Computed values

At the DFT-HSE06 level, the Ge–H complex (Ge_Al–H_i) in AlN (charge +1, spin 1/2, about Cs symmetry, nucleus: Al with 4 N at 1.88 to 1.96 Å and 1 H at 1.99 Å, 1.99 Å from the atom with the most spin, mean of 2 alike) (remark: this charge is never the stable one; the isotropic part lacks core polarization) shows a smallest-magnitude principal value of the ²⁷Al hyperfine tensor of -10.8 MHz, an intermediate-magnitude principal value of the ²⁷Al hyperfine tensor of -14.6 MHz and a largest-magnitude principal value of the ²⁷Al hyperfine tensor of -14.6 MHz. At the DFT-HSE06 level, the Ga–Zn complex (Ga_Al–Zn_Al) in α-Al2O3 (charge 0, spin 1/2, about C1 symmetry, nucleus: Al with 6 O at 1.83 to 1.98 Å, 1.88 Å from the atom with the most spin) (remark: HSE06, which gave the structure, may spread the hole too far; the isotropic part lacks core polarization) shows a smallest-magnitude principal value of the ²⁷Al hyperfine tensor of -19.6 MHz, an intermediate-magnitude principal value of the ²⁷Al hyperfine tensor of -22.7 MHz and a largest-magnitude principal value of the ²⁷Al hyperfine tensor of -23.4 MHz.